An O atom (bonded to 1 In, 1 Ga and 2 Zn at 1.84 to 2.17 Å) in amorphous InGaZnO4 (cooled at 270 K/ps) (defect-free, quenched sample 2) was studied in HSE06 on r²SCAN geometries (remark: such values missed their lab check; a learned potential made the glass), where its ¹⁷O quadrupole coupling constant (C_Q) equals -2.44 MHz.